Crystal  Space group  Theory  Formation energy [eV/atom]  measured
scheelite SrWO4  I41/a  r2SCAN+rVV10  -2.92  formation enthalpy -393 kcal/mol (298 K)
CsPt₄Te₂  Cmmm  DFT (r2SCAN)  -0.32  -